Calculated properties

1. AgCl₆K₄Na in #65: DFT (PBE) mean separation ⟨d⟩ between silver and its 6 closest neighbors 2.980 Å
2. Ag₂Na₂SSb₄Se₇ in #8: DFT (PBEsol) mean separation ⟨d⟩ between silver and its 6 closest neighbors 2.849 Å, mean separation ⟨d⟩ between sodium and its 6 closest neighbors 2.902 Å